With DFT-r2SCAN, we obtain for Cu₆SnWS₈ [P4̄m2, no. 115] an interband imaginary permittivity ε″ at 0.5 eV of 0.63, an interband imaginary permittivity ε″ at 0.75 eV of 2.2, an interband imaginary permittivity ε″ at 1 eV of 12, an interband imaginary permittivity ε″ at 1.25 eV of 15, an interband imaginary permittivity ε″ at 1.5 eV of 10 and an interband imaginary permittivity ε″ at 2 eV of 9.7. With DFT-r2SCAN, we obtain for MoGa12Al6 [R-3] an interband imaginary permittivity ε″ at 3 eV of 23 and an interband imaginary permittivity ε″ at 5 eV of 5.3. Calculations on La₃Mg₃Pd₂Pt [P6̄2m, no. 189] with DFT-r2SCAN yield an interband imaginary permittivity ε″ at 0.5 eV of 85, an interband imaginary permittivity ε″ at 0.75 eV of 50, an interband imaginary permittivity ε″ at 1 eV of 37, an interband imaginary permittivity ε″ at 1.25 eV of 23, an interband imaginary permittivity ε″ at 1.5 eV of 24 and an interband imaginary permittivity ε″ at 2 eV of 13. With DFT-r2SCAN, we obtain for CrNiRh₂ [I4/mmm, no. 139] an interband imaginary permittivity ε″ at 3 eV of 18 and an interband imaginary permittivity ε″ at 5 eV of 6.3. With DFT-r2SCAN, we obtain for C14 Laves phase LuRe₂ an interband imaginary permittivity ε″ at 3 eV of 16 and an interband imaginary permittivity ε″ at 5 eV of 10. Calculations on Ca₂Pd₂Ag₃ [C2/m, no. 12] with DFT-r2SCAN yield an interband imaginary permittivity ε″ at 3 eV of 7.1 and an interband imaginary permittivity ε″ at 5 eV of 4.5. With DFT-r2SCAN, we obtain for ScPd₁₄Au [P4/mmm, no. 123] an interband imaginary permittivity ε″ at 3 eV of 12 and an interband imaginary permittivity ε″ at 5 eV of 5.8. With DFT-r2SCAN, we obtain for Y₃Ni₇Ge₄ [C2/m, no. 12] an interband imaginary permittivity ε″ at 0.5 eV of 82, an interband imaginary permittivity ε″ at 0.75 eV of 47, an interband imaginary permittivity ε″ at 1 eV of 35, an interband imaginary permittivity ε″ at 1.25 eV of 28, an interband imaginary permittivity ε″ at 1.5 eV of 22 and an interband imaginary permittivity ε″ at 2 eV of 18. Calculations on Sc₄MgIn₅ [P4/mmm, no. 123] with DFT-r2SCAN yield an interband imaginary permittivity ε″ at 0.5 eV of 54, an interband imaginary permittivity ε″ at 0.75 eV of 47, an interband imaginary permittivity ε″ at 1 eV of 25, an interband imaginary permittivity ε″ at 1.25 eV of 22, an interband imaginary permittivity ε″ at 1.5 eV of 19 and an interband imaginary permittivity ε″ at 2 eV of 21. Calculations on CoIn₃ [P4₂/mnm, no. 136] with DFT-r2SCAN yield an interband imaginary permittivity ε″ at 3 eV of 37 and an interband imaginary permittivity ε″ at 5 eV of 6.5. Calculations on Ti₃CS [Cmcm, no. 63] with DFT-r2SCAN yield an interband imaginary permittivity ε″ at 3 eV of 12 and an interband imaginary permittivity ε″ at 5 eV of 9.1. With DFT-r2SCAN, we obtain for WMoRh₆ [P6̄m2, no. 187] an interband imaginary permittivity ε″ at 3 eV of 36 and an interband imaginary permittivity ε″ at 5 eV of 8.9. With DFT-r2SCAN, we obtain for LaMgIrSi2 [I-4m2] an interband imaginary permittivity ε″ at 0.5 eV of 44, an interband imaginary permittivity ε″ at 0.75 eV of 43, an interband imaginary permittivity ε″ at 1 eV of 32, an interband imaginary permittivity ε″ at 1.25 eV of 22, an interband imaginary permittivity ε″ at 1.5 eV of 18 and an interband imaginary permittivity ε″ at 2 eV of 17. Calculations on Y₄SbPSe₂ [P2/m, no. 10] with r²SCAN+rVV10 yield an interband imaginary permittivity ε″ at 3 eV of 7.1 and an interband imaginary permittivity ε″ at 5 eV of 7.6. With DFT-r2SCAN, we obtain for Ag₃Au₁₂Sb [P4/mmm, no. 123] an interband imaginary permittivity ε″ at 0.5 eV of 158, an interband imaginary permittivity ε″ at 0.75 eV of 67, an interband imaginary permittivity ε″ at 1 eV of 30, an interband imaginary permittivity ε″ at 1.25 eV of 17, an interband imaginary permittivity ε″ at 1.5 eV of 14 and an interband imaginary permittivity ε″ at 2 eV of 6.8. With DFT-r2SCAN, we obtain for BaCu2P2 [I4/mmm] an interband imaginary permittivity ε″ at 0.5 eV of 5.3, an interband imaginary permittivity ε″ at 0.75 eV of 5.2, an interband imaginary permittivity ε″ at 1 eV of 7.4, an interband imaginary permittivity ε″ at 1.25 eV of 11, an interband imaginary permittivity ε″ at 1.5 eV of 17 and an interband imaginary permittivity ε″ at 2 eV of 15. Calculations on Pd2AgAu3In3 [P-62m] with DFT-r2SCAN yield an interband imaginary permittivity ε″ at 0.5 eV of 97, an interband imaginary permittivity ε″ at 0.75 eV of 77, an interband imaginary permittivity ε″ at 1 eV of 44, an interband imaginary permittivity ε″ at 1.25 eV of 20, an interband imaginary permittivity ε″ at 1.5 eV of 13 and an interband imaginary permittivity ε″ at 2 eV of 7.8. Calculations on TiPd₂Pt₃ [Cmmm, no. 65] with DFT-r2SCAN yield an interband imaginary permittivity ε″ at 0.5 eV of 82, an interband imaginary permittivity ε″ at 0.75 eV of 50, an interband imaginary permittivity ε″ at 1 eV of 40, an interband imaginary permittivity ε″ at 1.25 eV of 39, an interband imaginary permittivity ε″ at 1.5 eV of 38 and an interband imaginary permittivity ε″ at 2 eV of 44. With DFT-r2SCAN, we obtain for La3Ni2Sn3 [Cmcm] an interband imaginary permittivity ε″ at 3 eV of 12 and an interband imaginary permittivity ε″ at 5 eV of 8.0. With DFT-r2SCAN, we obtain for La₂Pt₃AlSi₄ [P4̄m2, no. 115] an interband imaginary permittivity ε″ at 3 eV of 13 and an interband imaginary permittivity ε″ at 5 eV of 9.0. With DFT-r2SCAN, we obtain for BaPdIn₃ [Cmcm, no. 63] an interband imaginary permittivity ε″ at 3 eV of 10 and an interband imaginary permittivity ε″ at 5 eV of 4.5. Calculations on YCoIn₄Ga [P4/mmm, no. 123] with DFT-r2SCAN yield an interband imaginary permittivity ε″ at 3 eV of 15 and an interband imaginary permittivity ε″ at 5 eV of 7.7. With DFT-r2SCAN, we obtain for NiSn [Pbam, no. 55] an interband imaginary permittivity ε″ at 0.5 eV of 56, an interband imaginary permittivity ε″ at 0.75 eV of 35, an interband imaginary permittivity ε″ at 1 eV of 29, an interband imaginary permittivity ε″ at 1.25 eV of 24, an interband imaginary permittivity ε″ at 1.5 eV of 21 and an interband imaginary permittivity ε″ at 2 eV of 17. With DFT-r2SCAN, we obtain for ScFeCoSi₂ [I4̄m2, no. 119] an interband imaginary permittivity ε″ at 0.5 eV of 32, an interband imaginary permittivity ε″ at 0.75 eV of 28, an interband imaginary permittivity ε″ at 1 eV of 17, an interband imaginary permittivity ε″ at 1.25 eV of 21, an interband imaginary permittivity ε″ at 1.5 eV of 22 and an interband imaginary permittivity ε″ at 2 eV of 12.